Computed values

When one Nb dopant at a first-layer Cu lattice site of the Cu(111) slab is calculated with rev-vdW-DF2, the height h of Nb above the top atoms of the bare surface is 0.13 Å, the Nb displacement from the ideal lattice site is 0.13 Å, the d_min(Nb–Cu) is 2.59 Å, the Nb Bader charge is 0.88 e and the maximum atomic displacement d_max in the host is 0.05 Å.